ZnPbSeTe (No. 9) was studied in GGA-PBEsol, where its atomic volume equals 28.4 Å3/atom.